Computed values

Ge on Zr's site next to Sr on Zr's site in monoclinic ZrO2 (space group P21/c) (charge -1, spin 1/2, about C1 symmetry, nucleus: Zr with 7 O at 2.07 to 2.21 Å, 2.16 Å from the atom with the most spin) was studied in PBEsol on HSE06 geometries (remark: this charge is never the stable one; the sign means little, as η is near 1), where its ⁹¹Zr nuclear quadrupole coupling constant (NQCC) equals -23.7 MHz. Within HSE, Si substituting for Hf paired with an O vacancy in HfZrO4 (HZO) (space group Pc, #7) (polar orthorhombic phase, Hf and Zr in alternate (001) planes, charge +1, spin 1/2, on the O site with 2 Hf and 2 Zr at a mean 2.19 Å, about C1 symmetry, nucleus: Zr with 6 O at 2.06 to 2.27 Å, 3.4 Å from the atom with the most spin) (remark: not checked against measurements; this charge is never the stable one) is found to have a ⁹¹Zr nuclear quadrupole coupling constant (NQCC) of 48.8 MHz and a nuclear quadrupole coupling asymmetry η of 0.84.